Simulation summary

GGA-PBEsol run on Co1 W5 (space group Cmmm, #65), at 7.5 GPa finished: near-Fermi-level density of states (DOS, window half-width ≈ 0.2 eV) = 0.909 states/eV per atom, spin polarisation near the Fermi level = -18.61 %, maximum local spin moment = 1.157 Bohr magnetons
GGA-PBEsol run on Ba1 O2 Pb1 S1 (space group P4/mmm, #123), at the lattice parameters of BaSnO₂S (remark: doubtful) finished: near-Fermi-level density of states (DOS, window half-width ≈ 0.2 eV) = 0.203 states/eV per atom
SCAN run on As2 Bi1 Ga2 In1 (space group P3m1, #156) finished: near-Fermi-level density of states (DOS, window half-width ≈ 0.2 eV) = 0.179 states/eV per atom
r²SCAN run on Ga2 La1 (space group P6/mmm, #191) finished: near-Fermi-level density of states (DOS, window half-width ≈ 0.2 eV) = 0.460 states/eV per atom, mean carrier speed at the Fermi energy = 5.225 10⁵ m/s